| Crystal | Space group | Case | Functional | Theoretical band-gap energy [eV] |
|---|---|---|---|---|
| Cs3TlF4 | R3m, no. 160 | +2% biaxial strain parallel to (0001), zero out-of-plane strain | GW (G0W0 from r2SCAN) | 6.69 |
| K2Li2SSe | P4mm, no. 99 | - | DFT-PBEsol | 2.82 |
| NaLi3Cl3Br | Pm-3m, no. 221 | - | DFT-HSE06 | 6.94 |
| Ir3Zn | I4/mmm | - | HISS+SOC | 0.00 |